DD-PBE0 on HSE06 geometries gives interstitial Rh in α-Al2O3 (R-3c) (charge +2, spin 1/2, about Ci symmetry, nucleus: Al with 6 O at 1.81 to 2.08 Å, 2.86 Å from the atom with the most spin, mean of 2 alike) (remark: the isotropic part lacks core polarization) an isotropic ²⁷Al hyperfine coupling a of -1.78 MHz and an axial ²⁷Al hyperfine coupling b (A∥ = a + 2b) of 0.62 MHz.